We ran DFT-r2SCAN on AgGa2 [P-3m1] and found that its energy width ΔE of the hyperbolic window is 0.00 eV and its average imaginary part of the interband relative permittivity (800–2500 nm) is 58. When CoGaSn [I4/mmm] is calculated with DFT-r2SCAN, the mean atoms-in-molecules (AIM) charge on Co is -0.42 e, the mean atoms-in-molecules (AIM) charge on Ga is 0.17 e and the mean atoms-in-molecules (AIM) charge on Sn is 0.25 e. When La2Ir3AuSn4 [P-4m2] is calculated with DFT-r2SCAN, the volume-normalized absorption cross section of a small nanosphere in water (400–700 nm) is 21 μm²/μm³ and the volume-normalized absorption cross section of a small nanosphere in water (700–1350 nm) is 7.3 μm²/μm³. When Sc5TaCo6 [Immm] is calculated with DFT-r2SCAN, the logarithmic volume derivative of the magnetic moment is 1.78 and the bulk modulus B is 120 GPa.